Computed values

1. trigonal Zr3Co2Cu3 (P31m, no. 157), neutral C interstitial defect (C_i), 24-atom simulation cell, with respect to the elemental phases: PET-OMat-S (machine-learned potential) formation energy 0.68 eV
2. Ga7P2As2Sb3 (Cm), neutral Ga vacancy (site 6 of 7), 42-atom cell, from the pure elements: MACE-MPA-0 (machine-learned potential) formation energy 1.35 eV
3. monoclinic ZrTaC2 (C2/m, no. 12), neutral interstitial C (C_i), 32-atom simulation cell, with respect to the elemental phases: DFT (PBEsol) formation energy 3.99 eV
4. rhombohedral MgTe (R-3m, no. 166), neutral vacant Te site (Va_Te), Mg-rich environment, 28 atoms per supercell: HSE06+D3(BJ) (remark: doubtful: it includes the strain energy of another functional's geometry) formation energy 2.07 eV